Calculated properties

According to MACE-MPA-0 (machine-learned potential), Ti3MoW2Ge2Si (Amm2) has an average volume per atom of 15.6 Å3/atom.

At the DFT (PBEsol) level, SrTaNO₂ (P4mm, tetragonal) shows a C13 of 107.6 GPa, a C33 of 151.8 GPa, a C44 of 91.37 GPa, a Poisson's ratio from the Hill-averaged bulk and shear moduli of 0.258, a longitudinal sound velocity vl (polycrystalline) of 5.898 km/s and a transverse elastic wave velocity in the polycrystal of 3.370 km/s.

According to PBE0, Al₂AsSb (P3m1, trigonal) (+1% (0001) biaxial strain, out-of-plane dimension fixed) has a calculated Eg^dir of 1.478 eV.

According to r2SCAN+SOC, Nb3MoAl2C2 (P3m1) has an average volume per atom of 14.2 Å3/atom.